PBEsol run on SrSmO(BO3) (space group R32) finished: mass per unit volume = 5.41 g cm⁻³
r2SCAN run on monoclinic ScOF (space group P21/c) finished: mass per unit volume = 3.87 g cm⁻³, energy relative to competing phases = -28 meV per atom, atomization energy per atom = 6.66 eV per atom
r2SCAN+rVV10 run on orthorhombic MgSe₂ (space group No. 58) finished: mass per unit volume = 4.41 g cm⁻³, energy relative to competing phases = 44 meV per atom, atomization energy per atom = 3.37 eV per atom
r2SCAN run on cubic Li₄Hg₃Sn (space group No. 229) finished: mass per unit volume = 8.46 g cm⁻³, energy relative to competing phases = 11 meV per atom, atomization energy per atom = 1.73 eV per atom, N(EF) = 0.30 per eV per atom
r2SCAN+rVV10 run on trigonal Cs₁₂Sn₂Sb₆O (space group No. 164) finished: mass per unit volume = 4.75 g cm⁻³, energy relative to competing phases = -3 meV per atom, atomization energy per atom = 2.43 eV per atom
r2SCAN+rVV10 run on rhombohedral La₄Th (space group No. 166) finished: mass per unit volume = 7.48 g cm⁻³, energy relative to competing phases = 10 meV per atom, atomization energy per atom = 4.64 eV per atom, N(EF) = 1.26 per eV per atom
r2SCAN run on rhombohedral Li₂BeBrCl₃ (space group No. 148) finished: mass per unit volume = 2.06 g cm⁻³, energy relative to competing phases = 34 meV per atom, atomization energy per atom = 3.51 eV per atom
r2SCAN+rVV10 run on tetragonal ordered KGe₀.₅Si₀.₅Se₂ (space group No. 121) finished: mass per unit volume = 3.84 g cm⁻³, energy relative to competing phases = 66 meV per atom, atomization energy per atom = 3.54 eV per atom